Simulation summary

At the PBE level, InGa2AlAs4 in Cm (+0.75% uniaxial strain along [001]) shows an electron effective mass m* of 0.05 m₀. At the GFN1-xTB (tight binding) level, 3C-SiC (uniaxially strained by -2.4% along [001]) shows an electron effective mass m* of 0.44 m₀. In the lab, unstrained SiC (zincblende, F-43m) shows an electron mass of 0.31 m_e. At the LDA level, Si2N2O in Cmc21 (-1.2% uniaxial strain along [100]) shows an electron effective mass m* of 0.48 m₀. At the AM05 level, CO2 in P6222 (at 9 GPa) (remark: doubtful) shows an electron effective mass m* of 1.12 m₀. At the PBE level, In$_{2}$BP$_{2}$As in Imm2 shows an electron effective mass m* of 0.29 m₀. According to LDA, a sheet of ZrTiSeS3O2 (+4% biaxial strain in its plane) (remark: doubtful) has an electron effective mass m* of 0.70 m₀. According to PBEsol, LaYH6O6 in P-6 has an electron effective mass m* of 0.55 m₀. According to LDA, rock-salt BaO in Fm$\bar{3}$m has an electron effective mass m* of 0.46 m₀. Experiment gives BaO (phase not stated) an electron mass of 0.59 m_e (600 K, Hall mobility). At the r2SCAN+D3(BJ) level, HgZnSe$_{2}$ in P3m1 shows an electron effective mass m* of 0.05 m₀. At the PBE+D3(BJ) level, In$_{3}$GaSe$_{4}$ in P3m1 shows an electron effective mass m* of 0.07 m₀. According to PBE, TaNbO5 in Pm (+1% biaxial strain in the (010) plane) (remark: doubtful) has an electron effective mass m* of 0.73 m₀. According to PBE, CdGe$_{2}$SiS$_{5}$ in Cm (remark: doubtful: the gap is so narrow that the bands may be inverted) has an electron effective mass m* of 2.81 m₀. According to PBE, YInO$_{3}$ in R32 has an electron effective mass m* of 0.33 m₀. According to GLLB-SC, HfTi$_{3}$O$_{8}$ in C222 (-3% isotropic strain within the (001) plane) has an electron effective mass m* of 0.87 m₀. According to PBE, InAl$_{3}$P$_{2}$As$_{2}$ in Pm (+1.6% isotropic strain within the (001) plane) (remark: doubtful) has an electron effective mass m* of 0.16 m₀. At the PBE level, Li$_{2}$TaNbO$_{6}$ in R$\bar{3}$ (ε$_{biax}$ = +2.4% in the (0001) plane, all other strains zero) shows an electron effective mass m* of 0.59 m₀. At the PBEsol level, Ta2O5 in Pmm2 (-1.2% uniaxial strain along [010]) shows an electron effective mass m* of 0.58 m₀. At the TASK level, HgZnSeTe in R3m shows an electron effective mass m* of 0.06 m₀. According to r2SCAN, Al$_{8}$P$_{3}$As$_{5}$ in Cm (ordered Cm structure with 46% unlike-atom pairs) (remark: doubtful) has an electron effective mass m* of 0.33 m₀. At the PBE+D3(BJ) level, CuBiAsCl in R3m (remark: doubtful) shows an electron effective mass m* of 0.52 m₀. According to AM05, HgPbSSe in P3m1 has an electron effective mass m* of 0.10 m₀. At the PBEsol level, defect chalcopyrite ZnGa$_{2}$S$_{4}$ in I$\bar{4}$ (uniaxially strained by -0.5% along [100]) shows an electron effective mass m* of 0.22 m₀. According to PBEsol, Rb12IClBr10 in C2/m (at 3 GPa) has an electron effective mass m* of 0.29 m₀. According to GLLB-SC, WMoS$_{4}$ in P$\bar{3}$m1 (remark: doubtful) has an electron effective mass m* of 0.69 m₀.